{"compound": "amorphous In-Ga-Zn oxide (In:Ga:Zn = 5:1:6)", "system": "O atom (bonded to 1 Ga and 3 Zn; 3.57 Å from the defect) at an O vacancy with one H 2.7 Å away (charge -1; as H on metal; the missing O was bonded to 1 In and 3 Zn; the metals nearest to the vacant site are Zn at 1.6 Å, Zn at 1.8 Å, In at 2.0 Å, Zn at 2.2 Å and Zn at 3.1 Å)", "method": "r2SCAN meta-GGA", "remark": "not checked against measurements; a learned potential made the glass; it may ionize in a larger cell; metals trap two of the electrons, and in HSE06 such forms are almost never as stable as charge +1; without the cell's charged background, about 0.2 eV higher per unit of positive charge; with the core hole its sign may differ", "initial-state O 1s binding-energy shift (relative to its element's mean in the defect-free film) [eV]": 0.43, "initial-state O 1s binding-energy shift (relative to the same atom without the defect) [eV]": -0.36}
{"compound": "CF2 adsorbed on Co(0001) precovered with 1 ML H in fcc hollows", "system": "adsorbed as the whole molecule, 1.19 per square nanometre", "method": "r2SCAN+rVV10", "remark": "at best metastable, as a reacted form is lower in r2SCAN+rVV10", "net Bader charge on the adsorbate [e]": -0.41, "work function change on adsorption [eV]": 0.29, "magnitude of the adsorbate's Hirshfeld spin moment [μB]": 0.14}
{"compound": "amorphous Si40O70 (SiOₓ, x = 1.75)", "system": "reaction Si-O + H2 → Si-H + H-O of one molecule with one Si-O bond, one site chosen for a low TS energy: bond length 1.65 Å, Si under attack bound to 2 O and 2 Si, departing O bound to 2 Si, ∠Si–O–Si = 146°", "method": "r2SCAN+rVV10", "remark": "not checked against measurements; the glass is a bond-switching model", "energy of the molecule beside the bond before it reacts (relative to the free gas and the empty glass) [eV]": -0.09}
{"compound": "InGaZnO4", "space_group": "P2/m", "system": "Sn on Ga's site next to Zn on Ga's site, Ga and Zn ordered in rows, charge +1, spin 1/2, about C1 symmetry, nucleus: Sn with 5 O at 1.97 to 2.06 Å, part of the defect, 4.03 Å from the atom with the most spin", "method": "HSE06 hybrid DFT", "remark": "the isotropic part lacks core polarization", "isotropic ¹¹⁹Sn hyperfine coupling a [MHz]": 19.7, "axial ¹¹⁹Sn hyperfine coupling b (A∥ = a + 2b) [MHz]": -0.48}
{"compound": "AlN(10-10), with one NH2 on each top Al and one H on each top N", "system": "band of the bend of NH bonded to three Al (4 modes per cell) at the reacting site before the step N-H* + HfCl4 → N-HfCl3* + HCl, 0.9 nm² cell", "method": "rev-vdW-DF2", "harmonic wavenumber (intensity-weighted mean) [cm-1]": 953}
{"compound": "the reaction Cu(P(CH3)3)(Cp)* → Cu(Cp)* + P(CH3)3* on Al-terminated θ-CuAl2(001) precovered with 3.3 (Cp) per nm²", "system": "1.83 nm² cell", "method": "harmonic transition-state theory on rev-vdW-DF2", "remark": "this method missed its lab check on clean surfaces' barriers; the barrier may be far too high, as the path may not begin at the reactant's lowest pose; the layer rearranges into a higher form than its reference, and a lower one may exist; the search may have missed a lower arrangement of the layer; may be too fast, as any rise to the separated fragments isn't counted", "log10 of the forward rate constant in s⁻¹ (200 °C)": -2.3, "log10 of the forward rate constant in s⁻¹ (300 °C)": 0.0, "log10 of the forward rate constant in s⁻¹ (400 °C)": 1.7, "log10 of the reaction probability per collision from the gas (300 °C, if the layer doesn't block it)": -11.7}
{"compound": "gas-phase ligand-exchange reaction Ti(CH3CH(CH3)O)4 + SiH2Cl2 → Ti(CH3CH(CH3)O)3Cl + SiH2ClOCH(CH3)2", "method": "ωB97X-D3(BJ)", "Ti-O distance (reacting bond in the first reactant) [Å]": 1.80, "Ti-O Mayer bond order (reacting bond in the first reactant)": 0.97, "Hirshfeld charge on the Ti in the first reactant [e]": 0.60, "Si-Cl distance (reacting bond in the second reactant) [Å]": 2.04, "Si-Cl Mayer bond order (reacting bond in the second reactant)": 1.18, "Hirshfeld charge on the Si in the second reactant [e]": 0.35}
{"compound": "one Cu atom filling a single Si vacancy 0.7 Å beneath the Si/Ti-terminated (210) facet of TiSi", "system": "a > c > b", "method": "rev-vdW-DF2", "remark": "this method missed its lab check on pure metals", "substitution energy (Cu taken from solid Cu, Si returned to solid Si) [eV]": 1.64, "segregation energy (from the like site 5.0 Å deep, negative if this site is favored) [eV]": 0.30}
{"compound": "RuSi", "space_group": "Pm-3m", "system": "interstitial Li", "method": "optB86b-vdW on r2SCAN geometries", "remark": "not checked against measurements; it pushes an atom of Si off its site", "solution energy (against bulk Li) [eV]": 4.80}
{"compound": "the aqueous conversion of [Hf(C3H4O3)(H2O)6]²⁺ (square antiprismatic, singlet, ligand bound by 1 alcohol O and 1 carboxyl O) to [Hf(C3H5O3)(OH)(H2O)4]²⁺ (pentagonal bipyramidal, singlet, ligand bound by 1 alcohol OH and 1 carboxyl O, protonated at coordinated alcohol O)", "system": "balanced by liquid water; ligand, in any protonation state: L-lactate", "method": "ωB97M-V/SMD//B3LYP-D4 with 12 explicit outer waters and a learned potential's vibrations", "remark": "not checked against measurements; unsure by about 10 kJ/mol", "standard Gibbs energy change at 25 °C [kJ/mol]": 6.0}
{"compound": "4H-silicon carbide", "system": "defect pair of Cl on the C site and vanadium on the Si site, 4H polytype, charge +3, spin 1/2, on the quasi-cubic site of C and the quasi-cubic site of Si, about Cs symmetry, nucleus: C with 3 Si at 1.86 to 1.87 Å and 1 V at 1.95 Å, 1.95 Å from the atom with the most spin, mean of 2 alike", "method": "HSE06 hybrid DFT", "principal ¹³C hyperfine value (smallest in size) [MHz]": -6.68, "principal ¹³C hyperfine value (middle in size) [MHz]": -16.1, "principal ¹³C hyperfine value (largest in size) [MHz]": -17.4, "core-polarization part of the isotropic ¹³C hyperfine coupling [MHz]": 0.23}
{"compound": "Ga–N bond cleavage in Ga(OH)2(H2O)-NHGa(OH)2(H2O) (a cluster model of GaN) by HBr in aqueous solution", "system": "3 additional explicit water molecules, 1 M preassociated etchant, incoming ligand binds to the metal first", "method": "LC-ωPBE-D3(BJ)/SMD//B3LYP-D4", "remark": "this method missed its lab check; includes the metal's uptake of water; the metal may hold too few waters; forms with a further bridge, which can be much lower, were left out", "Gibbs energy of the first transition state relative to the separated reactants (Ga-Br forms, 25 °C) [kJ/mol]": -23.0}
{"compound": "reaction Ir(cod)Cp(g) + 33/2 O2(g) → Ir(s) + 13 CO2(g) + 3/2 H2(g) + 7 H2O(g)", "system": "cod: 1,5-cyclooctadiene", "method": "ωB97M(2) with measured sublimation enthalpies", "remark": "the same calculation in ωB97M-V missed its lab check", "reaction enthalpy at 298 K [eV]": -70.71}
{"compound": "missing Si atom near the SiO2/4H-SiC(1-100) interface", "system": "in 4H-SiC, 5.6 Å from interface 2, site coordinated by 4 C", "method": "HSE06 hybrid DFT", "remark": "one site in one model; the defect moves or rebonds away from this site; this method missed its lab check", "transition level above valence band of amorphous SiO2 (+1/-1) [eV]": 4.56, "transition level below conduction band of amorphous SiO2 (+1/-1) [eV]": 2.91}
{"compound": "single Al adatom at an A step (with a square microfacet) of Os(0001)", "method": "r2SCAN+rVV10", "remark": "this method missed its lab check on barriers", "hopping barrier on the upper terrace [eV]": 0.217, "hopping barrier along the step's foot [eV]": 0.852, "barrier for descending the step by a hop, from its upper edge [eV]": 0.151, "Ehrlich-Schwoebel barrier by a hop (descent saddle less terrace saddle) [eV]": 0.060}
{"compound": "amorphous In-Ga oxide (In:Ga = 3:1)", "system": "O atom (bonded to 1 In and 2 Ga; 3.77 Å from the defect) at interstitial H (charge -1; as a hydroxyl; nearest metals Ga at 2.3 Å, In at 2.6 Å, In at 2.8 Å, Ga at 3.0 Å and In at 3.3 Å)", "method": "LAK on r2SCAN geometries", "remark": "such values missed their lab check; a learned potential made the glass; the structure isn't a minimum in HSE06; it may ionize in a larger cell; metals trap two of the electrons, and in HSE06 such forms are almost never as stable as charge +1; includes a lasting rearrangement of the glass", "quadrupole coupling C_Q of ¹⁷O [MHz]": 3.66}
{"compound": "clean β-Ga2O3(010) surface", "system": "band of the rock of CH3 bonded to N (the 2nd highest in wavenumber of 3 such; one mode per cell) at the reacting site after the step SiMe3(NMe2) → SiMe3* + NMe2*, 1.4 nm² surface cell", "method": "r2SCAN+rVV10", "remark": "not checked against measurements; the product may have lower forms", "infrared intensity (per cell, field normal to the surface) [km/mol]": 0.1}
{"compound": "gaseous SiH(NEt2)2", "system": "name: bis(diethylamido)hydridosilicon", "method": "G0W0@ωB97X-D3(BJ)//ωB97X-D3(BJ)", "remark": "not checked against measurements", "binding energy of occupied level 13 (counted from the highest, with levels of like energy grouped) [eV]": 14.0, "binding energy of occupied level 14 (counted from the highest, with levels of like energy grouped) [eV]": 14.4, "binding energy of occupied level 15 (counted from the highest, with levels of like energy grouped) [eV]": 14.4, "binding energy of occupied level 16 (counted from the highest, with levels of like energy grouped) [eV]": 14.7, "binding energy of occupied level 17 (counted from the highest, with levels of like energy grouped) [eV]": 15.2, "binding energy of occupied level 18 (counted from the highest, with levels of like energy grouped) [eV]": 16.0}
{"compound": "reaction TiCpCl3* + Si* → TiCpCl2* + SiCl* on Si-terminated C54-TiSi2(111) precovered with 8.8 Si per nm²", "system": "supercell area of 1.82 nm²", "method": "harmonic transition-state theory on RPBE//rev-vdW-DF2", "remark": "the saddle has no imaginary mode on a rigid slab; the surface itself rearranges; the search may have missed a lower arrangement of the layer; may be too fast, as any rise to the separated fragments isn't counted", "log10 of the forward rate constant in s⁻¹ (200 °C, per site at unit coverages)": -9.3, "log10 of the forward rate constant in s⁻¹ (300 °C, per site at unit coverages)": -5.7, "log10 of the forward rate constant in s⁻¹ (400 °C, per site at unit coverages)": -3.2}
{"compound": "adsorbate-free W(110)", "system": "surface W atom (bonded to 10 W, and to N of the adsorbate; 0.2 Å above the adsorbate-free surface's top heavy atom; one of 3 alike) beside intact adsorbed Ti(NMe2)4, surface coverage 0.88 nm⁻²", "method": "RPBE ΔSCF on r2SCAN+rVV10 geometries", "remark": "its lab check passed, but had no case like this; at best metastable, as a reacted form is lower", "core-level W 4f7/2 binding energy (from the Fermi level, calibrated to one measured line) [eV]": 31.29, "core-level W 4f7/2 binding-energy shift (relative to the substrate's own line) [eV]": -0.10}
{"compound": "In-Ga-Zn oxide (amorphous, 1:2:1 metal atomic ratio)", "system": "O atom (neighbours Ga at 1.87 Å (which has 5 O), Ga at 1.88 Å (3 O), In at 2.08 Å (5 O); 2.57 Å from the defect) at an O vacancy (charge 0; the missing O was bonded to 1 In and 2 Ga; nearest metals Ga at 1.6 Å, Ga at 1.6 Å, In at 2.9 Å, Ga at 3.1 Å and Zn at 3.1 Å)", "method": "r2SCAN ΔSCF", "remark": "not checked against measurements; a learned potential made the glass", "core-level O 1s binding-energy shift (relative to its element's mean in the defect-free film) [eV]": -0.07}
{"compound": "homogeneous gas-phase protolytic reaction between SiHCl(OH)2 and H2O producing SiH(OH)3 and HCl", "method": "r2SCAN-D4//ωB97X-D3(BJ)", "remark": "the same calculation in ωB97M-V missed its lab check on activation energies", "activation enthalpy at 298 K (from separated reactants, singlet path) [kJ/mol]": 51.3}
{"compound": "In-Ga-Zn oxide (amorphous, 10:1:1 metal atomic ratio)", "system": "O atom (bonded to 3 In and 1 Ga; 3.81 Å from the defect) at interstitial H (charge -1; as H on metal; nearest metals In at 1.9 Å, In at 2.1 Å, Ga at 2.3 Å, Ga at 2.6 Å and In at 2.8 Å)", "method": "HSE06 on r2SCAN geometries", "remark": "such values missed their lab check; a learned potential made the glass; usually not the lowest form at this charge", "quadrupole coupling C_Q of ¹⁷O [MHz]": -2.31}
{"compound": "MgSiO3 with an amorphous structure", "system": "one triplet O2 molecule", "method": "transition-state theory on r2SCAN+rVV10", "remark": "not checked against measurements; a learned potential made the glass; the search can miss sites where the gas takes an electron or reacts; uncertain by an order of magnitude or more; a real film may be far more permeable; in some cells a lower path may be missing, or counted from a lower form of the glass, or the gas is partly an ion, which semilocal DFT favours", "log10 of the permeability in mol/(m s Pa) (dilute gas, 25 °C, median over 5 cells)": -60.7, "log10 of the permeability in mol/(m s Pa) (dilute gas, 200 °C, median over 5 cells)": -44.1, "log10 of the permeability in mol/(m s Pa) (dilute gas, 400 °C, median over 5 cells)": -35.5, "log10 of the permeability in mol/(m s Pa) (dilute gas, 900 °C, median over 5 cells)": -26.8}
{"compound": "HfZrO4 (HZO)", "space_group": "Pc", "system": "(Al_{Hf} + La_{Hf}) complex, polar orthorhombic phase, Hf and Zr in alternate (001) planes, charge -2, atom: Al with 5 O at 1.83 to 2.15 Å, part of the defect", "method": "r2SCAN meta-GGA", "Bader charge of Al (ground state) [e]": 2.50}
{"compound": "gaseous Sb(NEtMe)2(OH)", "system": "name: bis(ethylmethylamido)(hydroxo)antimony", "method": "G0W0@ωB97X-D3(BJ)//ωB97X-D3(BJ)", "remark": "not checked against measurements", "binding energy of occupied level 20 (counted from the highest, with levels of like energy grouped) [eV]": 27.4, "binding energy of occupied level 21 (counted from the highest, with levels of like energy grouped) [eV]": 29.9}
{"compound": "alpha-Al2O3", "space_group": "R-3c", "system": "Os on Al's site, charge +3, spin 1, about C1 symmetry, nucleus: O with 1 Os at 1.94 Å and 3 Al at 1.94 to 2.15 Å, 1.94 Å from the atom with the most spin", "method": "r2SCAN on HSE06 geometries", "remark": "in a test radical the isotropic part was over 25% off the all-electron value", "isotropic ¹⁷O hyperfine coupling a [MHz]": -5.12, "axial ¹⁷O hyperfine coupling b (A∥ = a + 2b) [MHz]": -5.17}
{"compound": "Zn2SiO4 with an amorphous structure", "system": "reaction Si-O + H2 → Si-H + H-O of one molecule with one Si-O bond, for cleavage of one 1.65 Å bond chosen for its low final-state energy, with attack on Si bound to 4 O and the leaving O bridging 1 Si and 2 Zn at 91° and 111° to the cleaved bond", "method": "transition-state theory on r2SCAN+rVV10", "remark": "not checked against measurements; a learned potential made the glass; other bonds change too; reducing the cations instead may be far more favourable; no tunnelling or back reaction", "log10 of the prefactor in s⁻¹ (including the zero-point term, 25 °C)": 12.6, "log10 of the prefactor in s⁻¹ (including the zero-point term, 400 °C)": 12.3, "log10 of the prefactor in s⁻¹ (including the zero-point term, 900 °C)": 12.1}
{"compound": "substitutional In on the Ti site in amorphous Ti42Si8N50", "system": "averaged over sites", "method": "r2SCAN meta-GGA", "remark": "a learned potential made the glass", "Bader charge of In [e]": 1.09, "Bader volume of In [Å³]": 15.6, "magnetic moment of In [μB]": 0, "distance from In to its nearest atom [Å]": 2.14}
{"compound": "bare Cu(111)", "system": "reaction SiHMe3 → SiMe3* + H* (dissociative adsorption), 0.88 nm² cell", "method": "r2SCAN+rVV10", "remark": "not checked against measurements", "adsorption energy before reaction (negative if bound) [eV]": -0.68, "reaction energy (from the separated reactants to the product) [eV]": -1.07}
{"compound": "reaction MoO2(acac)2* → MoO2(acac)* + acac* on Mo(110) precovered with 1.1 acac per nm²", "system": "1.75 nm² cell, acac: acetylacetonate", "method": "r2SCAN+rVV10//rev-vdW-DF2", "remark": "the same calculation in rev-vdW-DF2 missed its lab check on clean surfaces' barriers; the barrier may be far too high, as the path may not begin at the reactant's lowest pose; the search may have missed a lower arrangement of the layer", "energy of the transition state relative to the gas-phase reactant [eV]": -6.33}
{"compound": "amorphous In-Ga-Zn oxide (In:Ga:Zn = 2:3:1)", "system": "Ga atom (bonded to 4 O; to 5 O without the defect; 2.45 Å from the defect) at an O vacancy holding one H (charge +1; as H on metal; the missing O was bonded to 1 In, 1 Ga and 1 Zn; nearest metals In at 1.7 Å, Zn at 2.1 Å, Ga at 2.4 Å, In at 3.2 Å and In at 3.4 Å)", "method": "r2SCAN meta-GGA", "remark": "such values missed their lab check; a learned potential made the glass; includes a lasting rearrangement of the glass", "quadrupole coupling C_Q of ⁷¹Ga [MHz]": 13.6, "field-gradient asymmetry η": 0.53}